First-principles data

Compound & Method & Remark & Formation energy (against CH4(g) and H2(g)) [eV] \\
\hline
CH₃CH₂CH₂CH on the (211) surface of rhodium & rev-vdW-DF2 & this method missed its lab check & 2.00 \\